Calculated properties

Within r2SCAN, a neutral In-on-Al antisite (In<sub>Al</sub>) (next to 4 P) in In<sub>5</sub>Al<sub>2</sub>P<sub>4</sub>Sb<sub>3</sub> (Cm, no. 8) (42-atom cell, from the pure elements) is found to have a defect formation energy of 0.19 eV.
The (010) face of TiPt<sub>2</sub> (Immm, no. 71) (7.5 Å film) was studied in PBEsol, where its density of states within about 0.2 eV of the Fermi level equals 1.114 states/eV per atom.
Within HSE06, the (100) face of CoIn<sub>2</sub> (Fddd, no. 70) (3.9 Å film) (remark: doubtful: it includes the strain energy of another functional's geometry) is found to have a surface energy of 0.32 J/m².
A neutral Nb vacancy (site 1 of 2) in HfNb2VN4 (P3m1) (32-atom cell) was studied in TM, where its density of states within about 0.4 eV of the Fermi level equals 0.374 states/eV per atom.
Ti substituting for Zr (Ti<sub>Zr</sub>) (site 1 of 2) in Zr<sub>2</sub>InAl (I-4m2, no. 119) (1 in 18) was studied in r2SCAN+D3(BJ), where its density of states within about 0.4 eV of the Fermi level equals 0.573 states/eV per atom.
Within r2SCAN, Pt<sub>3</sub>Te<sub>8</sub> (R-3, no. 148) is found to have an energy of formation of -0.26 eV per atom.
Within HISS, the (10-10) face of SrSiV<sub>2</sub>O<sub>8</sub> (P-3, no. 147) (13.8 Å film) is found to have a theoretical smallest direct gap of 5.451 eV.
The (10-10) face of Y<sub>6</sub>GaSb<sub>2</sub> (P-62m, no. 189) (7.1 Å film) was studied in r2SCAN, where its density of states within about 0.2 eV of the Fermi level equals 1.069 states/eV per atom.